| formula | system | functional | remark | molecular adsorption energy (negative if bound) [eV] |
|---|---|---|---|---|
| W (110), bare | tetrakis(dimethylamido)hafnium adsorbed on a full inhibitor layer of iodoethane (bound by EtI → C2H4* + I* + ½ H2; 2.7 per nm²), slab cell with a surface area of 1.48 nm² | optB88-vdW//r2SCAN+rVV10 | not checked against measurements | -0.95 |
| amorphous HfO2 with 6.7 OH per nm² | methoxo(methyl)bis(methylcyclopentadienyl)hafnium adsorbed on a full inhibitor layer of acetic acid (bound by AcOH + OH* → C2H3O2* + H2O; 6.7 per nm²), less one molecule per cell,, 1.19 nm² cell | r2SCAN+rVV10 | not checked against measurements; one patch of a glass that a learned potential made | -0.75 |
| amorphous SiO2 with 4.1 OH/nm² | TiI4 adsorbed, slab cell with a surface area of 1.45 nm² | optB88-vdW//r2SCAN+rVV10 | not checked against measurements; one patch of a glass that a learned potential made; the slab has a lower form | -0.82 |
| Ru (0001), bare | AlCl3 adsorbed, slab cell with a surface area of 1.01 nm² | r2SCAN+rVV10 | - | -2.65 |
| Mo (110), bare | MoO2Cl2 adsorbed on a full inhibitor layer of diethyl sulfide (bound by Et2S → C2H5S* + C2H5*; 2.6 per nm²), slab cell with a surface area of 1.54 nm² | optB88-vdW//r2SCAN+rVV10 | not checked against measurements; the inhibitors move aside, over an unknown barrier | -3.49 |
| amorphous Si3N4 with 4.3 NH2 and 4.3 NH per nm² | Mo(CO)6 adsorbed on a full inhibitor layer of methanesulfonic acid (bound by MeSO3H + NH2* → CH3SO3* + NH3; 3.4 per nm²), less one molecule per cell,, 1.16 nm² cell | rev-vdW-DF2//r2SCAN+rVV10 | not checked against measurements; one patch of a glass that a learned potential made; the slab has a lower form | -0.58 |
| amorphous TiO2 with 4.1 OH/nm² | aniline adsorbed, slab cell with a surface area of 1.46 nm² | HSE06-D3(BJ)//r2SCAN+rVV10 | not checked against measurements; one patch of a glass that a learned potential made | -1.45 |
| Cu (111), bare | tricarbonyl(trimethylenemethane)ruthenium adsorbed on a full inhibitor layer of pivalic acid (bound by tBuCOOH → C5H9O2* + ½ H2; 3.4 per nm²), less one molecule per cell,, slab cell with a surface area of 1.48 nm² | rev-vdW-DF2//r2SCAN+rVV10 | not checked against measurements; the inhibitors move aside, over an unknown barrier | -0.32 |
| a-MoO3 surface (4.1 OH nm⁻²) representing the native oxide of molybdenum | HfCl4 adsorbed on a full inhibitor layer of aniline (bound by aniline + OH* → C6H6N* + H2O; 2.7 per nm²), slab cell with a surface area of 1.46 nm² | r2SCAN+rVV10 | not checked against measurements; one patch of a glass that a learned potential made | -1.19 |
| amorphous Ta2O5 with 4.7 OH/nm² | MoCl5 adsorbed on a full inhibitor layer of aniline (bound by aniline + OH* → C6H6N* + H2O; 3.9 per nm²), slab cell with a surface area of 1.27 nm² | HSE06-D3(BJ)//r2SCAN+rVV10 | not checked against measurements; its electronic state is in doubt; one patch of a glass that a learned potential made; the adsorbed precursor is ionized, so this holds only at about one per cell; the slab has a lower form | -1.01 |
| bare TiN(100) | trimethylgallium adsorbed, 1.16 nm² cell | RPBE//r2SCAN+rVV10 | not checked against measurements | 0.11 |
| amorphous Al2O3 with 7.2 OH per nm² | WCl5 adsorbed on a full inhibitor layer of acetylacetone (enol) (bound by Hacac + OH* → C5H7O2* + H2O; 3.6 per nm²), 1.11 nm² cell | HSE06-D3(BJ)//r2SCAN+rVV10 | not checked against measurements; one patch of a glass that a learned potential made; the slab has a lower form | -0.74 |
| wz-CoO(0001) with 5.7 bridging OH nm⁻², as a model of the native oxide on cobalt | tricarbonyl(trimethylenemethane)ruthenium adsorbed, slab cell with a surface area of 1.40 nm² | r2SCAN+rVV10 | not checked against measurements | -0.68 |
| hydroxylated (-111) surface of monoclinic ZrO2, with 4.5 bridging OH groups per nm² | HfCl4 adsorbed on a full inhibitor layer of bis(dimethylamino)dimethylsilane (bound by SiMe2(NMe2)2 + H* → SiC4H12N* + C2H7N; 2.3 per nm²), slab cell with a surface area of 1.33 nm² | ωB97M-V//r2SCAN+rVV10 | not checked against measurements; the reference layer relaxed to a lower form | -0.41 |